DFT-r2SCAN predicts that an In atom (with a share of the trapped electrons; neighbours O at 2.13, 2.21, 2.29 and 2.49 Å; nearest metal In at 2.88 Å; 2.21 Å from the defect) at an O vacancy (charge 0; the missing O was bonded to 3 In and 1 Ga; nearest metals In at 1.9 Å, In at 2.2 Å, In at 2.5 Å, Ga at 3.1 Å and Ga at 3.5 Å) in amorphous ternary oxide containing indium and gallium in a mole ratio of 3 to 1 (remark: not checked against measurements; a learned potential made the glass; it may ionize in a larger cell; includes a lasting rearrangement of the glass; with the core hole its sign may differ) has an initial-state In 1s binding-energy shift (relative to its element's mean in the defect-free film) of 0.34 eV and an initial-state In 1s binding-energy shift (relative to the same atom without the defect) of 0.06 eV. DFT-r2SCAN gives an In atom (bonded to 5 O; to 4 O without the defect; 3.82 Å from the defect) at interstitial H (charge -1; as H on metal; nearest metals Ga at 1.6 Å, Ga at 2.0 Å, Ga at 2.8 Å, Zn at 3.3 Å and In at 3.4 Å) in underdense amorphous InGaZnO4 of density 4.75 g/cm³ (remark: not checked against measurements; a learned potential made the glass; usually not the lowest form at this charge; without the cell's charged background, about 0.2 eV higher per unit of positive charge; with the core hole its sign may differ) an initial-state In 1s binding-energy shift (relative to its element's mean in the defect-free film) of 0.12 eV and an initial-state In 1s binding-energy shift (relative to the same atom without the defect) of -0.23 eV. DFT-r2SCAN predicts that an In atom (with a share of the trapped electrons; neighbours O at 2.12, 2.16, 2.18, 2.25 and 2.48 Å; nearest metal In at 2.74 Å; 5.03 Å from the defect) at interstitial H (charge -1; as a hydroxyl; nearest metals In at 2.6 Å, Zn at 2.6 Å, In at 2.7 Å, In at 2.8 Å and Zn at 2.9 Å) in amorphous In-Ga-Zn oxide (In:Ga:Zn = 10:1:1) (remark: not checked against measurements; a learned potential made the glass; it may ionize in a larger cell; metals trap two of the electrons, and in HSE06 such forms are almost never as stable as charge +1; without the cell's charged background, about 0.2 eV higher per unit of positive charge; with the core hole its sign may differ) has an initial-state In 1s binding-energy shift (relative to its element's mean in the defect-free film) of -0.15 eV and an initial-state In 1s binding-energy shift (relative to the same atom without the defect) of -0.17 eV. DFT-r2SCAN gives an In atom (bonded to 6 O; 3.50 Å from the defect) at interstitial H (charge -1; as H on metal; nearest metals Zn at 1.7 Å, In at 1.8 Å, Zn at 2.6 Å, Ga at 3.2 Å and Zn at 3.2 Å) in In-Ga-Zn oxide (amorphous, 1:1:4 metal atomic ratio) (remark: not checked against measurements; a learned potential made the glass; usually not the lowest form at this charge; without the cell's charged background, about 0.2 eV higher per unit of positive charge; with the core hole its sign may differ) an initial-state In 1s binding-energy shift (relative to its element's mean in the defect-free film) of -0.22 eV and an initial-state In 1s binding-energy shift (relative to the same atom without the defect) of -0.03 eV. DFT-r2SCAN predicts that an In atom (bonded to 5 O; to 6 O without the defect; 2.48 Å from the defect) at an O vacancy holding two H (charge 0; as two H on metals; the missing O was bonded to 3 In and 1 Zn; nearest metals In at 2.0 Å, In at 2.5 Å, Zn at 2.5 Å, In at 2.7 Å and In at 2.8 Å) in In-Ga-Zn oxide (amorphous, 5:1:3 metal atomic ratio) (remark: not checked against measurements; a learned potential made the glass; includes a lasting rearrangement of the glass; with the core hole its sign may differ) has an initial-state In 1s binding-energy shift (relative to its element's mean in the defect-free film) of 0.43 eV and an initial-state In 1s binding-energy shift (relative to the same atom without the defect) of 0.40 eV. DFT-r2SCAN gives an In atom (neighbours O at 1.97, 2.00, 2.03 and 2.22 Å; nearest metal In at 3.00 Å; 2.42 Å from the defect) at an O vacancy (charge +2; the missing O was bonded to 1 In and 2 Zn; nearest metals In at 2.4 Å, Zn at 2.4 Å, Zn at 2.7 Å, In at 3.6 Å and In at 3.7 Å) in amorphous ternary oxide containing indium and zinc in a mole ratio of 5 to 1 (remark: not checked against measurements; a learned potential made the glass; without the cell's charged background, about 0.2 eV higher per unit of positive charge; with the core hole its sign may differ) an initial-state In 1s binding-energy shift (relative to its element's mean in the defect-free film) of 0.57 eV and an initial-state In 1s binding-energy shift (relative to the same atom without the defect) of 1.09 eV. DFT-r2SCAN gives an In atom (bonded to 6 O; 3.96 Å from the defect) at interstitial H (charge -1; as H on metal; nearest metals In at 1.9 Å, In at 2.0 Å, Ga at 3.2 Å, Ga at 3.3 Å and In at 3.3 Å) in amorphous In-Ga-Zn oxide (In:Ga:Zn = 2:1:1) (remark: not checked against measurements; a learned potential made the glass; usually not the lowest form at this charge; without the cell's charged background, about 0.2 eV higher per unit of positive charge; with the core hole its sign may differ) an initial-state In 1s binding-energy shift (relative to its element's mean in the defect-free film) of -0.27 eV and an initial-state In 1s binding-energy shift (relative to the same atom without the defect) of -0.10 eV. DFT-r2SCAN gives an In atom (bonded to 5 O; 3.83 Å from the defect) at an O vacancy holding one H (charge +1; as H on metal; the missing O was bonded to 3 In; nearest metals In at 2.0 Å, In at 2.5 Å, Zn at 2.8 Å, In at 2.9 Å and In at 3.3 Å) in In-Ga-Zn oxide (amorphous, 4:2:3 metal atomic ratio) (remark: not checked against measurements; a learned potential made the glass; without the cell's charged background, about 0.2 eV higher per unit of positive charge; with the core hole its sign may differ) an initial-state In 1s binding-energy shift (relative to its element's mean in the defect-free film) of 0.16 eV and an initial-state In 1s binding-energy shift (relative to the same atom without the defect) of -0.06 eV. DFT-r2SCAN gives an In atom (bonded to 5 O; 3.95 Å from the defect) at an O vacancy (charge +2; the missing O was bonded to 4 In; nearest metals In at 2.2 Å, In at 2.4 Å, In at 2.4 Å, In at 2.7 Å and In at 4.0 Å) in amorphous In2O3 (remark: not checked against measurements; a learned potential made the glass; without the cell's charged background, about 0.2 eV higher per unit of positive charge; with the core hole its sign may differ) an initial-state In 1s binding-energy shift (relative to its element's mean in the defect-free film) of -0.14 eV and an initial-state In 1s binding-energy shift (relative to the same atom without the defect) of -0.03 eV. DFT-r2SCAN gives an In atom (bonded to 6 O; 2.68 Å from the defect) at interstitial H (charge +1; as a hydroxyl; nearest metals Zn at 2.3 Å, Zn at 2.5 Å, Zn at 2.5 Å, In at 2.6 Å and In at 2.7 Å) in In-Ga-Zn oxide (amorphous, 3:1:2 metal atomic ratio) (remark: not checked against measurements; a learned potential made the glass; without the cell's charged background, about 0.2 eV higher per unit of positive charge; with the core hole its sign may differ) an initial-state In 1s binding-energy shift (relative to its element's mean in the defect-free film) of -0.19 eV and an initial-state In 1s binding-energy shift (relative to the same atom without the defect) of 0.07 eV. DFT-r2SCAN gives an In atom (bonded to 6 O; 3.51 Å from the defect) at an O vacancy holding two H (charge 0; as two H on metals; the missing O was bonded to 1 In, 1 Ga and 1 Zn; nearest metals Zn at 1.9 Å, Ga at 1.9 Å, In at 2.3 Å, Zn at 3.4 Å and Zn at 3.5 Å) in In-Ga-Zn oxide (amorphous, 5:1:6 metal atomic ratio) (remark: not checked against measurements; a learned potential made the glass; with the core hole its sign may differ) an initial-state In 1s binding-energy shift (relative to its element's mean in the defect-free film) of -0.38 eV and an initial-state In 1s binding-energy shift (relative to the same atom without the defect) of -0.17 eV. DFT-r2SCAN gives an In atom (bonded to 4 O; to 5 O without the defect; 2.45 Å from the defect) at an O vacancy holding one H (charge +1; as H on metal; the missing O was bonded to 2 In and 2 Zn; nearest metals Zn at 1.8 Å, Zn at 2.3 Å, In at 2.5 Å, In at 2.6 Å and Zn at 2.8 Å) in amorphous ternary oxide containing indium and zinc in a mole ratio of 1 to 3 (remark: not checked against measurements; a learned potential made the glass; without the cell's charged background, about 0.2 eV higher per unit of positive charge; with the core hole its sign may differ) an initial-state In 1s binding-energy shift (relative to its element's mean in the defect-free film) of 0.12 eV and an initial-state In 1s binding-energy shift (relative to the same atom without the defect) of 0.24 eV. DFT-r2SCAN gives an In atom (bonded to 6 O; 2.82 Å from the defect) at an O vacancy holding two H (charge +2; as one H on metal and a hydroxyl; the missing O was bonded to 4 In; nearest metals In at 2.1 Å, In at 2.2 Å, In at 2.7 Å, In at 3.1 Å and In at 3.5 Å) in amorphous ternary oxide containing indium and zinc in a mole ratio of 2 to 1 (remark: not checked against measurements; a learned potential made the glass; without the cell's charged background, about 0.2 eV higher per unit of positive charge; with the core hole its sign may differ) an initial-state In 1s binding-energy shift (relative to its element's mean in the defect-free film) of 0.13 eV and an initial-state In 1s binding-energy shift (relative to the same atom without the defect) of 0.30 eV. DFT-r2SCAN predicts that an In atom (bonded to 5 O; 2.41 Å from the defect) at interstitial H (charge -1; as a hydroxyl; nearest metals Zn at 2.2 Å, In at 2.4 Å, In at 2.6 Å, Ga at 2.7 Å and Zn at 3.2 Å) in In-Ga-Zn oxide (amorphous, 4:1:1 metal atomic ratio) (remark: not checked against measurements; a learned potential made the glass; the structure isn't a minimum in HSE06; metals trap two of the electrons, and in HSE06 such forms are almost never as stable as charge +1; includes a lasting rearrangement of the glass; without the cell's charged background, about 0.2 eV higher per unit of positive charge; with the core hole its sign may differ) has an initial-state In 1s binding-energy shift (relative to its element's mean in the defect-free film) of -0.04 eV and an initial-state In 1s binding-energy shift (relative to the same atom without the defect) of 0.07 eV. DFT-r2SCAN predicts that an In atom (bonded to 5 O; 3.42 Å from the defect) at an O vacancy (charge 0; the missing O was bonded to 1 In and 2 Ga; nearest metals In at 1.6 Å, Ga at 1.7 Å, Ga at 2.9 Å, In at 3.1 Å and Zn at 3.4 Å) in In-Ga-Zn oxide (amorphous, 1:2:1 metal atomic ratio) (remark: not checked against measurements; a learned potential made the glass; includes a lasting rearrangement of the glass; with the core hole its sign may differ) has an initial-state In 1s binding-energy shift (relative to its element's mean in the defect-free film) of 0.15 eV and an initial-state In 1s binding-energy shift (relative to the same atom without the defect) of -0.14 eV. DFT-r2SCAN gives an In atom (bonded to 5 O; 2.91 Å from the defect) at interstitial H (charge +1; as a hydroxyl; nearest metals Zn at 2.3 Å, Zn at 2.4 Å, Zn at 2.4 Å, Zn at 2.5 Å and Zn at 2.9 Å) in amorphous ternary oxide containing indium and zinc in a mole ratio of 1 to 5 (remark: not checked against measurements; a learned potential made the glass; includes a lasting rearrangement of the glass; without the cell's charged background, about 0.2 eV higher per unit of positive charge; with the core hole its sign may differ) an initial-state In 1s binding-energy shift (relative to its element's mean in the defect-free film) of 0.26 eV and an initial-state In 1s binding-energy shift (relative to the same atom without the defect) of -0.19 eV. DFT-r2SCAN gives an In atom (bonded to 6 O; 3.96 Å from the defect) at an O vacancy (charge 0; the missing O was bonded to 2 In and 1 Zn; nearest metals In at 1.7 Å, Zn at 2.0 Å, In at 2.2 Å, In at 3.1 Å and Zn at 3.8 Å) in amorphous ternary oxide containing indium and zinc in a mole ratio of 1 to 1 (remark: not checked against measurements; a learned potential made the glass; with the core hole its sign may differ) an initial-state In 1s binding-energy shift (relative to its element's mean in the defect-free film) of -0.21 eV and an initial-state In 1s binding-energy shift (relative to the same atom without the defect) of 0.12 eV. DFT-r2SCAN gives an In atom (neighbours O at 2.03, 2.05, 2.05 and 2.09 Å; nearest metal In at 3.27 Å; 2.46 Å from the defect) at an O vacancy (charge +2; the missing O was bonded to 2 In and 1 Ga; nearest metals In at 2.2 Å, Ga at 2.5 Å, In at 2.5 Å, Zn at 3.4 Å and In at 3.9 Å) in In-Ga-Zn oxide (amorphous, 1:1:2 metal atomic ratio) (remark: not checked against measurements; a learned potential made the glass; includes a lasting rearrangement of the glass; without the cell's charged background, about 0.2 eV higher per unit of positive charge; with the core hole its sign may differ) an initial-state In 1s binding-energy shift (relative to its element's mean in the defect-free film) of -0.17 eV and an initial-state In 1s binding-energy shift (relative to the same atom without the defect) of 0.33 eV. DFT-r2SCAN gives an In atom (bonded to 6 O; 3.52 Å from the defect) at interstitial H (charge -1; as a hydroxyl; nearest metals In at 2.5 Å, Zn at 2.7 Å, In at 2.7 Å, In at 2.8 Å and Zn at 3.1 Å) in In-Ga-Zn oxide (amorphous, 3:1:1 metal atomic ratio) (remark: not checked against measurements; a learned potential made the glass; it may ionize in a larger cell; metals trap two of the electrons, and in HSE06 such forms are almost never as stable as charge +1; without the cell's charged background, about 0.2 eV higher per unit of positive charge; with the core hole its sign may differ) an initial-state In 1s binding-energy shift (relative to its element's mean in the defect-free film) of -0.29 eV and an initial-state In 1s binding-energy shift (relative to the same atom without the defect) of -0.01 eV. DFT-r2SCAN predicts that an In atom (bonded to 6 O; 3.26 Å from the defect) at an O vacancy (charge +2; the missing O was bonded to 1 In and 2 Ga; nearest metals Ga at 2.1 Å, In at 2.4 Å, Ga at 2.6 Å, In at 3.3 Å and In at 3.3 Å) in amorphous In-Ga oxide (In:Ga = 2:1) (remark: not checked against measurements; a learned potential made the glass; without the cell's charged background, about 0.2 eV higher per unit of positive charge; with the core hole its sign may differ) has an initial-state In 1s binding-energy shift (relative to its element's mean in the defect-free film) of 0.56 eV and an initial-state In 1s binding-energy shift (relative to the same atom without the defect) of -0.01 eV. DFT-r2SCAN gives an In atom (bonded to 6 O; 3.39 Å from the defect) at an O vacancy (charge 0; the missing O was bonded to 1 In, 1 Ga and 1 Zn; nearest metals Zn at 1.7 Å, In at 1.8 Å, Ga at 2.4 Å, Zn at 2.9 Å and In at 3.2 Å) in In-Ga-Zn oxide (amorphous, 2:1:2 metal atomic ratio) (remark: not checked against measurements; a learned potential made the glass; with the core hole its sign may differ) an initial-state In 1s binding-energy shift (relative to its element's mean in the defect-free film) of 0.13 eV and an initial-state In 1s binding-energy shift (relative to the same atom without the defect) of 0.08 eV. DFT-r2SCAN gives an In atom (bonded to 5 O; to 6 O without the defect; 2.59 Å from the defect) at an O vacancy (charge +2; the missing O was bonded to 4 In; nearest metals In at 2.4 Å, In at 2.6 Å, In at 2.6 Å, In at 2.7 Å and Ga at 3.8 Å) in In-Ga-Zn oxide (amorphous, 3:2:1 metal atomic ratio) (remark: not checked against measurements; a learned potential made the glass; without the cell's charged background, about 0.2 eV higher per unit of positive charge; with the core hole its sign may differ) an initial-state In 1s binding-energy shift (relative to its element's mean in the defect-free film) of 0.08 eV and an initial-state In 1s binding-energy shift (relative to the same atom without the defect) of 0.20 eV.